First-principles data

[r2SCAN+rVV10] adsorbate-free wurtzite ZnO(101̄0), ligand transfer O* + SO2Cl2 → O-SO2Cl* + Cl*, which hands Cl to a top Zn atom (originally bonded to 3 O), 1.34 nm² supercell: QTAIM charge of the reacting Zn atom in the transition state = 1.27 e, QTAIM charge of the reacting O atom in the transition state = -1.19 e, QTAIM charge of the reacting S atom in the transition state = 2.87 e, QTAIM charge of the reacting Cl atom in the transition state = -0.22 e